{"compound": "SrB4O7", "space_group": "C2, #5", "measured": "SrB4O7 (Pmn21): refractive index = 1.734 (at 589 nm, least principal value)", "method": "r2SCAN, of the electrons alone", "refractive index": 1.739, "Δn": 0.012}
{"compound": "K3Mn2P2F", "space_group": "I4/mmm, #139", "method": "DFT (r2SCAN)", "maximum on-site magnetic moment [μ_B]": 3.84, "net magnetization [T]": 0.00, "energy of the lowest non-ferromagnetic order relative to the ferromagnetic state [meV per magnetic atom]": -493}
{"compound": "KBa2Al2F11", "space_group": "I4/mmm, #139", "method": "DFT (r2SCAN)", "magnetic moment [Bohr magnetons per atom]": 0.0}
{"compound": "La3AgSnS7", "space_group": "P63, #173", "method": "DD-r2SCANH with spin-orbit coupling", "DD-r²SCANH Eg(min. direct) − Eg(fundamental) [eV]": 0.14}